Computed values

With PET-OMat-S+D3(BJ) (machine-learned potential), we obtain for a neutral P interstitial in In7GaP7Sb (space group Cm) (32-atom cell, from the pure elements) a defect formation enthalpy ΔHf of 2.07 eV.
Calculations on a neutral V-on-Se antisite in V5Se2S2 (space group C2/m) (27-atom cell, from the pure elements) with DFT-PBEsol yield a defect formation enthalpy ΔHf of 3.29 eV.
With PET-OMat-S (machine-learned potential), we obtain for a neutral V vacancy in V3N2 (space group R-3c) (40-atom cell, V-rich) a defect formation enthalpy ΔHf of 2.31 eV.
Calculations on neutral V_{Mn} in TiMnTe4 (space group P-3m1, #164) (24 atoms per supercell, pure elements as reference) with SevenNet-l3i5 (machine-learned potential) (remark: doubtful: it includes the strain energy of another functional's geometry) yield a defect formation enthalpy ΔHf of 1.38 eV.
With DFT-PBEsol, we obtain for neutral V_{K} in KLa2TaO6 (space group C2/m, #12) (40 atoms per supercell, pure elements as reference) a defect formation enthalpy ΔHf of 3.85 eV.
With MS-PBEl, we obtain for a neutral Ag vacancy in Ca5Ag (space group C2/m) (36-atom cell, Ca-rich) (remark: doubtful: it includes the strain energy of another functional's geometry) a defect formation enthalpy ΔHf of 0.40 eV.
Calculations on neutral V_{Mg} (site 2 of 4) in ordered Mg0.5Zn0.5Se (space group Cm, #8) (32 atoms per supercell, pure elements as reference) with BEEF-vdW (remark: doubtful: it includes the strain energy of another functional's geometry) yield a defect formation enthalpy ΔHf of 4.63 eV.
Calculations on neutral V_{Hf} in ScHfPtPd (space group F-43m, #216) (32 atoms per supercell, pure elements as reference) with DFT-HSE06 (remark: doubtful: it includes the strain energy of another functional's geometry) yield a defect formation enthalpy ΔHf of 0.64 eV.
Calculations on neutral V_{N} (next to 2 Mo and 4 Zr) in Zr3MoC2N2 (space group P1, #1) (32 atoms per supercell, pure elements as reference) with DFT-r2SCAN yield a defect formation enthalpy ΔHf of 2.08 eV.
With SevenNet-0 (machine-learned potential), we obtain for neutral V_{Ga} in Mn3Zn2Ga2 (space group C2/m, #12) (28 atoms per supercell, pure elements as reference) (remark: doubtful: it relaxed to a cell whose proportions differ from the given one's by over 8%) a defect formation enthalpy ΔHf of 1.54 eV.
Calculations on neutral V_{Ni} in HfZr2Ni4Bi4 (space group Fmm2, #42) (33 atoms per supercell, pure elements as reference) with DFT-PBEsol yield a defect formation enthalpy ΔHf of 1.14 eV.
Calculations on neutral Ti_{Hf} in HfZrTi3N5 (space group R3m, #160) (40 atoms per supercell, pure elements as reference) with r2SCAN+D3(BJ)-ATM+SOC (remark: doubtful: it includes the strain energy of another functional's geometry) yield a defect formation enthalpy ΔHf of -0.12 eV.
Calculations on neutral Rh_{Ag} in Ba8RhPtAg2 (space group P2/m, #10) (24 atoms per supercell, pure elements as reference) with DFT-HSE06 (remark: doubtful: it includes the strain energy of another functional's geometry) yield a defect formation enthalpy ΔHf of -0.24 eV.
With DFT-HSE06, we obtain for neutral Zn_{Te} (site 3 of 3) in ordered Cd0.6Zn0.4Te (space group I-4m2, #119) (30 atoms per supercell, pure elements as reference) (remark: doubtful: it includes the strain energy of another functional's geometry) a defect formation enthalpy ΔHf of 3.50 eV.
With DFT-PBEsol, we obtain for a neutral Te vacancy (3-fold site) in a sheet of Sb2Te5 (35-atom cell, Sb-rich) a defect formation enthalpy ΔHf of 0.85 eV.
With DFT-r2SCAN, we obtain for neutral V_{Sb} (site 2 of 4) in In3AsSb2 (space group P3m1, #156) (36 atoms per supercell, pure elements as reference) (remark: doubtful) a defect formation enthalpy ΔHf of 2.40 eV.
Calculations on neutral Mg_{Cu} (6-fold site) in MgCu2O4 (space group Imma, #74) (28 atoms per supercell, pure elements as reference) with SevenNet-l3i5 (machine-learned potential) yield a defect formation enthalpy ΔHf of -3.30 eV.
With DFT-HSE06, we obtain for neutral Rh_{Cu} (4-fold site) in Rh3Cu3S8 (space group R-3m, #166) (28 atoms per supercell, pure elements as reference) (remark: doubtful: it includes the strain energy of another functional's geometry) a defect formation enthalpy ΔHf of -0.46 eV.
With DFT-HSE06, we obtain for a neutral Ba interstitial in Ba3Ti2PbO9 (space group P-3m1) (30-atom cell, from the pure elements) a defect formation enthalpy ΔHf of 5.10 eV.
Calculations on neutral V_{Sb} (site 3 of 5) in In5AlAsSb5 (space group Cm, #8) (36 atoms per supercell, pure elements as reference) with DFT-PBEsol (remark: doubtful) yield a defect formation enthalpy ΔHf of 2.62 eV.
With SevenNet-l3i5 (machine-learned potential), we obtain for neutral V_{Si} (next to 3 Ge and 1 Si) in Ge3Si4C3 (space group Cm, #8) (30 atoms per supercell, pure elements as reference) a defect formation enthalpy ΔHf of 0.23 eV.
Calculations on neutral V_{Ga} (next to 2 As and 2 Sb) in Ga6PAs2Sb3 (space group Cm, #8) (36 atoms per supercell, pure elements as reference) with PET-OMat-S+D3(BJ) (machine-learned potential) yield a defect formation enthalpy ΔHf of 2.00 eV.
With DFT-PBEsol, we obtain for neutral V_{O} (site 2 of 3) in KAl2NbO6 (space group C2/c, #15) (40 atoms per supercell, pure elements as reference) a defect formation enthalpy ΔHf of 6.30 eV.
With GAM, we obtain for neutral Ag_{S} (5-fold site) in Ag3Bi3ZrS8 (space group R-3m, #166) (30 atoms per supercell, pure elements as reference) (remark: doubtful: it includes the strain energy of another functional's geometry) a defect formation enthalpy ΔHf of 2.25 eV.